When a Ga atom (bonded to 5 O; 3.85 Å from the defect) at an O vacancy holding one H (charge -1; as H on metal; the missing O was bonded to 3 In; nearest metals In at 1.6 Å, In at 2.1 Å, In at 2.2 Å, Ga at 2.9 Å and Ga at 3.5 Å) in a-InGaZnO4 cooled at a rate of 3 × 10¹² K/s is calculated with LAK on r2SCAN geometries (remark: such values missed their lab check; a learned potential made the glass; metals trap two of the electrons, and in HSE06 such forms are almost never as stable as charge +1), the quadrupole coupling C_Q of ⁷¹Ga is 5.5 MHz. We ran HSE06 on r2SCAN geometries on a Ga atom (bonded to 5 O at 1.86 to 1.99 Å) in a-Ga2O3 (defect-free, melt-quenched sample 3) (remark: such values missed their lab check; a learned potential made the glass; the sign means little, as η is near 1) and found that its quadrupole coupling C_Q of ⁷¹Ga is 10.8 MHz.